Computed values

orthorhombic MgO4Te (Cmmm) by r2SCAN => rms displacement at 298 K (O, a) 0.072 Å, rms displacement at 298 K (O, b) 0.086 Å, rms displacement at 298 K (O, c) 0.064 Å